First-principles data

[LAK on r2SCAN geometries] amorphous indium-zinc oxide (1:3 In:Zn), O atom (bonded to 1 In and 3 Zn; 3.71 Å from the defect) at interstitial H (charge -1; as a hydroxyl; nearest metals Zn at 2.3 Å, Zn at 2.5 Å, Zn at 2.6 Å, In at 2.7 Å and Zn at 3.0 Å) (remark: such values missed their lab check; a learned potential made the glass; it may ionize in a larger cell; metals trap two of the electrons, and in HSE06 such forms are almost never as stable as charge +1): C_Q (e²qQ/h) of ¹⁷O = -1.70 MHz
[DFT-PBEsol] AuCu3-type YSn3 (Pm-3m) (remark: not checked against measurements): squared intraband plasma frequency in energy units, ħ²ω_p² = 56.4 eV²
[ωB97X-D3(BJ)] gaseous Ta(NH2)2, name: diamidotantalum: zero-point vibrational energy = 1.329 eV, minimum harmonic frequency ω_min = 147 cm^-1, max. harmonic vib. freq. = 3671 cm^-1
[DFT (LDA)] dual cation-doped m-HfO2 (P21/c) with Y on 3.12% and Gd on 3.12% of cation sites and charge-compensating vacancies on 1.56% of O sites, zero external stress, random alloy modelled by one Hf30YGdO63 SQS: mean strain-clamped static permittivity, electronic plus ionic = 17.3, minimum principal value of the static relative permittivity tensor at fixed strain = 14.4, second-largest principal static permittivity at constant strain = 18.0, largest principal static dielectric constant at fixed strain = 19.6
[ωB97M-V with measured sublimation enthalpies] reaction MoO2(acac)2(g) + chd(g) → Mo(s) + C6H6(g) + 4 CH3CHO(g) + 2 CO(g), acac: acetylacetonate, chd: 1,3-cyclohexadiene (remark: this method missed its lab check): ΔH_rxn(298 K) = 2.63 eV
[r2SCAN on r2SCAN+rVV10 geometries] bare TiN(100), F atom (bonded to B) of intact adsorbed BF3, coverage 0.86 per nm²: F Bader charge (ground state) = -0.86 e, Bader atomic charge q(F) in the core-hole final state, hole charge counted = -0.06 e, gain in QTAIM electron population of the adsorbate due to the core hole (exaggerates the charge transfer) = 0.27
[DFT (r2SCAN)] α-alumina, complex formed by a C-for-O substitution and a Ga-for-Al substitution, charge -2, C1 symmetry, local vibrational mode: the 2nd highest of 2 (remark: the structure may be metastable in r2SCAN; may lie within the host's longitudinal optical band): KE(defect C)/KE(mode) = 0.72, normalized kinetic energy distribution (KED) weight in the mode for a neighboring Al atom 1.88 Å away from the defect's C = 0.02, normalized kinetic energy distribution (KED) weight in the mode for a neighboring Al atom 1.95 Å away from the defect's C = 0.02, angle between the c axis and the displacement of the defect C atom = 88 degrees
[rev-vdW-DF2] HCOO adsorbed on Rh(111) already carrying 9.9 CO adsorbates per square nanometre, in-plane cell area 1.01 nm²: net Bader charge of the adsorbate = -0.44 e, adsorbate-induced work function change = -0.44 eV, highest harmonic wavenumber of the adsorbate = 2991 cm^-1
[rev-vdW-DF2] CCHC(C)CH(C)O* → CCHC(C)CHO* + C* on Ru(10-11) (remark: not checked against measurements): reaction energy for separately adsorbed reactants and products = -1.04 eV
[r2SCAN+rVV10//rev-vdW-DF2] reaction Sc(CH3CH(CH2)CH3)Cl2* → Sc(CH3C(CH2)CH3)Cl2* + H* on Al/Sc-terminated Al3Sc(111) (remark: this method puts whole depositions too far uphill): reaction energy for separately adsorbed reactants and products = -0.13 eV
[HSE06 ΔSCF on r2SCAN+rVV10 geometries] β-Si3N4(0001) with 6.0 NH2 and 6.0 NH per nm², C atom (in CH5GaN; bonded to 3 H and Ga) of the adsorbed product of the step N-GaMe2* + NH3 → N-GaMe(NH2)* + CH4 (earlier: GaMe3 binds at N-H and loses Me as CH4), coverage 0.67 per nm² (remark: its lab check passed, but had no case like this; the product may have lower forms): binding energy E_b of the carbon 1s level with respect to the vacuum level of the surface without adsorbates (calibrated to one measured line) = 287.88 eV
[collision-limit rate theory on r2SCAN-D4//ωB97X-D3(BJ)] vapor-phase conversion of TiF4 and AlI3 into TiF3I and AlFI2 by exchange of ligands (remark: not checked against measurements; no saddle was found, and the real rate may be far lower): log10 k_∞ at 100 °C (upper limit, k_∞ in cm³ molecule⁻¹ s⁻¹) = -9.7, log10 k_∞ at 200 °C (upper limit, k_∞ in cm³ molecule⁻¹ s⁻¹) = -9.7, log10 k_∞ at 300 °C (upper limit, k_∞ in cm³ molecule⁻¹ s⁻¹) = -9.6, log10 k_∞ at 400 °C (upper limit, k_∞ in cm³ molecule⁻¹ s⁻¹) = -9.6
[DFT (r2SCAN)] a-InGaZnO4 (low density, 5.24 g/cc), Zn atom (bonded to 4 O; 3.35 Å from the defect) at interstitial H (charge -1; as a hydroxyl; nearest metals Zn at 2.4 Å, Ga at 2.6 Å, In at 2.6 Å, In at 2.7 Å and Ga at 2.9 Å) (remark: such values missed their lab check; a learned potential made the glass; metals trap two of the electrons, and in HSE06 such forms are almost never as stable as charge +1): ⁶⁷Zn quadrupole coupling constant (C_Q) = 51.1 MHz, electric field gradient asymmetry parameter = 0.03
[DFT (r2SCAN)] Ca5Ir (No. 62), r2SCAN-relaxed structure, c < a < b: Fermi velocity averaged over the Fermi surface = 3.70 ×10⁵ m/s
[DFT (r2SCAN)] an N dangling bond (backed by three Ga) near the interface of Al2O3 on GaN(0001), 1.0 Å into the GaN from interface 2, the N face, (000-1), of GaN against Al2O3, total charge +1, reaction: among the atoms of N-H + H on an anion, a step that breaks N-H, O-H, Al-O, Al-O and Al-O and forms N-H, O-Al and O-H (remark: one path at one site in one model; the reactants have a lower arrangement; not checked against measurements): reaction energy ΔE_r (E_FS − E_IS) = -0.64 eV
[PBE0-D3(BJ)//ωB97X-D3(BJ)] gas-phase dissociative electron attachment e⁻ + PdH(acac) → PdH + acac⁻, acac: acetylacetonato (remark: not checked against measurements): thermochemical onset at 0 K = -0.22 eV
[rev-vdW-DF2] the reaction Al(CH3)Cl2* → Al(CH3)Cl* + Cl* on Al-terminated Al3Ti(110): Al-Cl bond length in the transition state (breaking bond) = 3.28 Å, modulus of the imaginary harmonic frequency of the transition structure on a rigid slab = 65 cm^-1, Q_ads^TS (Bader, net) = -1.30 e, ZPE correction to the forward barrier = -0.01 eV
[rev-vdW-DF2] CaF2-type platinum dialuminide: top of the phonon spectrum, neglecting LO/TO splitting = 307 cm^-1, zero-point energy = 0.038 eV atom⁻¹, lattice vibrational entropy at T = 298 K per mol of formula units = 87.4 J/(mol K)
[B2GP-PLYP-D3(BJ)//ωB97X-D3(BJ)] gas-phase ion-pair dissociation e⁻ + NOI → NI⁺ + O⁻ + e⁻ (remark: not checked against measurements): thermochemical onset at 0 K = 14.01 eV
[HSE06 on r2SCAN geometries] non-crystalline In–Ga–Zn oxide with [In]:[Ga]:[Zn] = 5:1:6, O atom (bonded to 2 In and 2 Zn at 1.89 to 2.57 Å), no defects, quench #4 (remark: such values missed their lab check; a learned potential made the glass): C_Q (e²qQ/h) of ¹⁷O = -2.45 MHz
[HSE06 (relaxed in HSE06)] one F atom replacing one O atom in amorphous In-Ga oxide (In:Ga atomic ratio 2:1), 4-fold O site, pre-defect In–O distances 2.12/2.15/2.24/2.26 Å (remark: a learned potential made the glass; not checked against measurements; one site in one model): transition level ε(-1/+1) measured down from the CBM = -1.02 eV
[transition-state theory on HSE06-D3(BJ)//r2SCAN+rVV10 with a ωB97M-V cluster correction] Si(111) surface with each topmost Si atom bonded to one H atom, etch step (*Si)3Si• + NF3(g) → (*Si)3SiF + NF2(g) (the dangling bond taking F from NF3), simulation cell of 1.15 nm² (remark: r2SCAN+rVV10 missed its lab check on barriers; semilocal DFT tends to lower or remove radicals' barriers): log10 of the reaction rate per free site in s⁻¹ from the gas phase at 1 Torr and 25 °C = -1.7, log10 of the reaction rate per free site in s⁻¹ from the gas phase at 1 Torr and 250 °C = 0.4, log10 of the reaction rate per free site in s⁻¹ from the gas phase at 1 Torr and 600 °C = 1.7, log10 of the elementary-step rate constant in s⁻¹ from the adsorbed state at T = 25 °C = 7.2
[DFT-PBEsol] polar orthorhombic (Pca21) ZrO2 with Ga on 6.25% of the cation sites and compensating vacancies on 1.56% of the O sites, (001) film at +1% biaxial strain, one quasi-random Zr30Ga2O63 cell (remark: not checked against measurements): a = 5.300 Å, lattice parameter b = 5.091 Å, c-axis lattice parameter = 5.037 Å
[ωB97M-V//ωB97X-D3(BJ)] gas-phase dissociative electron attachment e⁻ + Hf(NMe2)2(OH)2 → Hf(NMe2)(OH)2 + NMe2⁻ (remark: not checked against measurements): thermochemical onset at 0 K = 3.52 eV
[ωB97M-V/C-PCM//B3LYP-D4 with no outer waters] ligand exchange [WO2(OH)2(H2O)2] + C4H6O6 → [WO(C4H4O6)(OH)2(H2O)] + 2 H2O in water, ligand, in any protonation state: L-tartrate (remark: not checked against measurements, and ωB97M-V/SMD's mean absolute error on binding constants is 8.1 log units): logarithmic equilibrium constant log K at 25 °C = 5.1
[DFT (r2SCAN)] Σ13 coincidence site lattice (320)[001] symmetric tilt boundary in body-centred cubic Nb (remark: not checked against measurements): separation work with plain, relaxed crystal surfaces as the final state = 3.76 J/m2, ideal work of cleavage of the bulk crystal on the GB planes = 4.68 J/m2
[DFT (r2SCAN)] amorphous Ga-Zn oxide (Ga:Zn = 1:2), Zn atom (bonded to 5 O at 2.00 to 2.17 Å), defect-free, quenched sample 2 (remark: such values missed their lab check; a learned potential made the glass): ⁶⁷Zn quadrupole coupling constant (C_Q) = 26.2 MHz, electric field gradient asymmetry parameter = 0.08
[TASK] interstitial hydrogen near the interface between amorphous HfO2 and the underlying amorphous In3GaZn2O8, within amorphous In3GaZn2O8, 6.3 Å off interface 1, attached to 1 O in charge state q = +1, to 2 In in charge state q = -1 (remark: one site in one model; one charge is only metastable; the same calculation in HSE06 missed its lab check): (+1/0) charge transition level above the VBM of amorphous In3GaZn2O8 = 4.16 eV
[DFT (r2SCAN)] ZnTe (F-43m), 90° Shockley partial, Burgers vector 1/6⟨112⟩, line along ⟨110⟩, glide plane (111), lowest core structure found, dipole array with cores 20 Å apart (remark: not checked against measurements; the cell has little or no gap, so it may not be converged): θ_min at the Zn core = 86 degrees, maximum bond angle at the Zn core = 138 degrees
[LAK + Landauer transport] Σ59 (3 3 10)[1-10] symmetric tilt grain boundary in bcc W (remark: the same calculation in r2SCAN missed its lab check): RA product = 1.64 fΩ m², average probability of electron reflection = 55.5 %, area-normalised Landauer conductance, G/A = 0.3376 ×10¹⁵ S/m²
[r2SCAN+rVV10] clean Ge(001)-2×1, neutral In atom on Ge's site, 1.28 nm² cell (remark: this method missed its lab check; includes a rearrangement of the surface): E(layer 3, under a dimer row) − E(layer 9) = -0.35 eV
[hybrid DFT (HSE06)] Cl_O in amorphous In-Ga-Zn-O (In:Ga:Zn = 1:3:2), for E_F at the conduction band minimum and ½Cl2 and ½O2 reservoirs, at the oxygen site formerly bound to gallium at 1.84 and 1.85 Å and zinc at 1.99 Å (remark: a learned potential made the glass; not checked against measurements; one site in one model; includes a lasting rearrangement of the glass): charged-state formation energy (q = -1) = 2.75 eV